Simulation summary

According to r2SCAN+rVV10 with HSE06 band edges, a fluorine dopant on a tellurium site in Ga₂GeTe (I4̄2d, #122) (in the growth that favours it most) has a formation energy (charge +1, Fermi level at VBM) of 1.62 eV, a formation energy (charge 0, Fermi level at VBM) of 2.33 eV and a formation energy (charge -1, Fermi level at VBM) of 2.57 eV.